According to r2SCAN+U, Ni2TiSi2O8 (space group Pc) has a density of 4.16 g/cm³ and an energy relative to the most stable decomposition products of 64 meV per atom. At the hybrid DFT (HSE06) level, Sr3PbSe4 (space group Cmmm) shows a computed electronic band gap of 3.0 eV. According to r2SCAN+rVV10, NaPrO2 (space group I41/amd) has a mean atomic volume of 16 Å³/atom. At the DFT (r2SCAN) level, the (113) surface of FeCu2Al7 (space group P4/mnc) (no spin) shows a specific surface energy of 1.5 J/m². According to DFT (r2SCAN), Ti3V2Re4Pd (space group P4/mmm) has a mean atomic volume of 15 Å³/atom. At the DFT (r2SCAN) level, La4Pt6O19 (space group Pn-3) shows a mean atomic volume of 13 Å³/atom. At the DFT (r2SCAN) level, KBaScPoO6 (space group P4/nmm) shows an E_f(V_O) at the surface of 0.56 eV. According to DFT (r2SCAN), Li6Ca3MgP2N8 (space group P1) has a density of 2.69 g/cm³, an energy relative to the most stable decomposition products of 18 meV per atom and a cohesive energy per atom of 4.14 eV atom⁻¹. At the DFT (r2SCAN) level, Na6LiAl3Ge2O12 (space group Pc) shows a shear elastic modulus of 37 GPa and a Young's modulus E of 96 GPa. At the DFT (r2SCAN) level, Mo2AlB2 (space group I-4m2) shows a shear elastic modulus of 170 GPa and a Young's modulus E of 417 GPa. At the DFT (r2SCAN) level, a (10-17) slab of Ti3Nb2Ru2 (space group R-3m) shows a specific surface energy of 2.5 J/m². According to DFT (r2SCAN), CsLiCa2Tc2O10 (space group P4/nmm) has a shear elastic modulus of 14 GPa and a Young's modulus E of 37 GPa. According to DFT (r2SCAN), ErRh4B4 (erbium rhodium boride) (space group Ccce) has a bulk modulus of 245 GPa. At the DFT (r2SCAN) level, a (211) slab of ScMg3 (space group Pm-3m) shows a specific surface energy of 1.1 J/m². At the hybrid DFT (HSE06) level, Rb2SrSnO4 (space group I-4) shows an enthalpy of formation of -1.8 eV atom⁻¹. At the py-sc-fermi, on r2SCAN's energies with HSE06's band edges level, MgZn3O4 (space group Cm) shows an E_F − E_V at 700 K of 1.22 eV and a log10 of the free hole concentration in cm⁻³ at 700 K of 11.9. At the DFT (r2SCAN) level, SrY2Al2Ge2Te3 (space group R3m) shows a density of 4.82 g/cm³, an energy relative to the most stable decomposition products of 87 meV per atom, a cohesive energy per atom of 4.23 eV atom⁻¹ and a N(E_F) of 0.05 per eV per atom. According to DFT (r2SCAN), a (31-1) slab of La2Sc3O7 (space group C2/m) has a specific surface energy of 1.0 J/m². According to r2SCAN+rVV10, NaPtAsS2 (space group P21) has an enthalpy of formation of -0.8 eV atom⁻¹. According to hybrid DFT (HSE06), Ag2SiTe3 (space group Cmc21) has a mean atomic volume of 31 Å³/atom. According to DFT (r2SCAN), TiGeF6 (space group P1) has a density of 3.15 g/cm³, an energy relative to the most stable decomposition products of -8 meV per atom and a cohesive energy per atom of 4.82 eV atom⁻¹. At the DFT-PBEsol level, a (310) slab of Ni3PtN (space group Pm-3m) (no spin) shows a vacuum work function of 5.1 eV. At the DFT (r2SCAN) level, Ru4SnGe2Si (space group P1) shows a density of 9.79 g/cm³, an energy relative to the most stable decomposition products of 84 meV per atom and a cohesive energy per atom of 5.36 eV atom⁻¹. According to DFT (r2SCAN), IrGe2 (space group Fm-3m) has a density of 10.82 g/cm³, an energy relative to the most stable decomposition products of 52 meV per atom, a cohesive energy per atom of 5.18 eV atom⁻¹ and a N(E_F) of 0.38 per eV per atom.